Simulation summary

Fe3Pd13 (Amm2) by DFT (r2SCAN) → computed E_g (N-filled) 0.00 eV